{"formula": "atomic-C-covered Al/Cu-terminated η2-CuAl(001) surface (axes b < c < a)", "case": "simulation cell of 1.23 nm² in the surface plane", "xc": "optB88-vdW//rev-vdW-DF2", "remark": "not checked against measurements; the surface itself rearranges", "mean reaction energy per adsorbate for forming the adlayer from CH4(g) and H2(g), at 8.1 nm⁻² [eV]": 2.17, "mean reaction energy per adsorbate for forming the adlayer from CH4(g) and H2(g), at 10.6 nm⁻² [eV]": 2.49}